Calculated properties

am-InGaZnO4, O atom (bonded to 2 In and 1 Ga; to 3 In and 1 Ga without the defect; 3.82 Å from the defect) at interstitial H (charge -1; as a hydroxyl; nearest metals Ga at 2.2 Å, Ga at 2.5 Å, Ga at 2.7 Å, Zn at 2.8 Å and In at 3.0 Å) | r²SCAN (remark: such values missed their lab check; a learned potential made the glass; metals trap two of the electrons, and in HSE06 such forms are almost never as stable as charge +1; includes a lasting rearrangement of the glass) | quadrupole coupling C_Q of ¹⁷O 5.37 MHz | field-gradient asymmetry η 0.25